formula	space group	method	magnetization M [μ_B/atom]
Mg3Pt5	Cmmm, orthorhombic	r²SCAN+rVV10	0.0